Computed values

According to PBEsol, the (112̄0) surface of InGa₂Sb₃ (space group P3m1, No. 156) (thickness t = 4.4 Å) has a conduction band minimum below the vacuum level of 3.88 eV.
At the LDA level, Ge substituting for Ga (next to 1 Ga and 3 Se) in ordered GaSe₀.₅S₀.₅ (space group P6̄m2, No. 187) (1/16 substitution) (remark: doubtful: the moment doesn't fit the electron count, so bands are partly filled on this k-mesh) shows a calculated largest energy gap near the Fermi level of 0.219 eV and a calculated electronic gap between occupied and empty levels of 0.000 eV.
At the PBE level, a (001)-oriented slab of RhGe (~10 Å thick, outermost Ge replaced by As) shows a DOS within ~0.2 eV of EF of 0.537 states/eV per atom.
When LaC2 (I4/mmm) is measured, the formation enthalpy is -17 kcal/mol (298 K). According to PET-MAD-S 1.6 (machine-learned potential), CaC2-type LaC₂ has a heat of formation of -0.39 eV atom⁻¹.